formula, case, functional, remark, result
bare Ru(0001) surface, "reaction Ru(chd)(CO)3 → C9H7O3Ru* + H* (by C-H scission; Ru(chd)(CO)3 = tricarbonyl(1,3-cyclohexadiene)ruthenium) at a full inhibitor layer of 3-hexyne (bound by hexyne → C6H9* + ½ H2; 3.2 per nm²), 1.57 nm² cell, gas at 10 Pa", transition-state theory on rev-vdW-DF2//r2SCAN+rVV10, "not checked against measurements; a product has no bond to the surface, and might desorb; an unconfirmed saddle; assumes that the H is carried off; the inhibitors move aside, over an unknown barrier; with estimated vibrations", "log10 of the net rate per site in s⁻¹, ignoring competing reactions (150 °C) -23.3; log10 of the net rate per site in s⁻¹, ignoring competing reactions (250 °C) -19.6; log10 of the net rate per site in s⁻¹, ignoring competing reactions (350 °C) -17.1"
"methylated amorphous SiO2 (a model of SiOCH), with 2.8 Si-CH3 and 1.4 OH per nm², carrying the product of O-H* + Ru(C6H6)(chd) → O-Ru(C6H6)(chd·H)*", "reaction Ru(C6H6)(chd·H)* + H2 → RuH(C6H6)* + chd·H2, 1.45 nm² cell, gas at 10 Pa", transition-state theory on r2SCAN+rVV10, not checked against measurements; a lower path may exist; an unconfirmed saddle; one patch of a glass that a learned potential made; the saddle may be that of another motion; the slab may have a lower form; with estimated vibrations, "log10 of the net rate per site in s⁻¹, ignoring competing reactions (150 °C) -12.4; log10 of the net rate per site in s⁻¹, ignoring competing reactions (250 °C) -9.2; log10 of the net rate per site in s⁻¹, ignoring competing reactions (350 °C) -7.0; log10 of the net rate per site in s⁻¹, ignoring competing reactions (450 °C) -5.4"